MACE-MPA-0 (machine-learned potential) gives InN (P63/mmc) a polycrystalline shear modulus in the Voigt-Reuss-Hill approximation of 45.89 GPa, a VRH Young's modulus of 126.2 GPa, a relative energy vs. the wurtzite polymorph of 376.6 meV atom⁻¹ and a ν_H of 0.375.
GW (G₀W₀@LDA) gives SnHfO₄ (No. 115) a theoretical band gap E_g of 3.39 eV.
rev-vdW-DF2 predicts that SbAlO₃ (No. 99) has a ρ of 5.662 g cm⁻³, a mean distance to the closest neighbouring atom of 1.912 angstrom, a unit-cell parameter a of 3.591 angstrom, a lattice parameter c of 4.476 angstrom and a mean Al-site bond distance (CN = 5) of 1.862 angstrom.
PET-OMat-S (machine-learned potential) predicts that NiCo₅Ru (No. 8) (-1.2% uniaxial strain along [010]) has a volume per atom of 11.2 A^3/atom.